Calculated properties

Crystal	Space group	Functional	Result
Rb2Bi(ClO4)5	P-1	r²SCAN	nearest neighbours (Cl–O) 1.42 Å; nearest neighbours (Bi–O) 2.28 Å; nearest neighbours (Rb–O) 2.84 Å
MnTeO3	Pnma	r²SCAN+U shifted to the HSE06 gap	onset of direct absorption at 1 per μm 4.14 eV; calculated onset above band gap 0.15 eV; onset of direct absorption at 10 per μm 4.40 eV; direct absorption at 589 nm 0.00 per μm; efficiency of an ideal solar cell 0.5 μm thick by direct absorption 0.0 %